Calculations on cubic WO3 (+2% (110) biaxial strain) with PBEsol (remark: without LO-TO splitting) yield a highest zone-center phonon frequency of 587 cm-1.
Calculations on YScGaN3 (space group P3m1) with PET-MAD-S 1.6 (machine-learned potential) (remark: without LO-TO splitting) yield a highest zone-center phonon frequency of 665 cm-1.
Calculations on PbSnSeTe (space group R3m) (-3.6% (0001) biaxial strain) with LDA (remark: without LO-TO splitting) yield a highest zone-center phonon frequency of 142 cm-1.
Calculations on TiIrCoNi (space group Pmmm) with PBEsol (remark: without LO-TO splitting) yield a highest zone-center phonon frequency of 266 cm-1.
Calculations on KMgBi (space group P4/nmm) (+2.25% shear strain between [100] and [001]) with PET-OMAD-S (machine-learned potential) (remark: without LO-TO splitting) yield a highest zone-center phonon frequency of 240 cm-1.
Calculations on MgSnO2 (space group P3m1) with PBE (remark: without LO-TO splitting) yield a highest zone-center phonon frequency of 531 cm-1.
With MACE-MPA-0 (machine-learned potential), we obtain for SiSn (space group C2/c) (+1% biaxial strain parallel to (001), zero out-of-plane strain) (remark: without LO-TO splitting) a highest zone-center phonon frequency of 368 cm-1.
Calculations on HfGeO4 (space group Pnc2) with MACE-MPA-0 (machine-learned potential) (remark: doubtful: it relaxed to a cell whose proportions differ from the given one's by over 8%; without LO-TO splitting) yield a highest zone-center phonon frequency of 757 cm-1.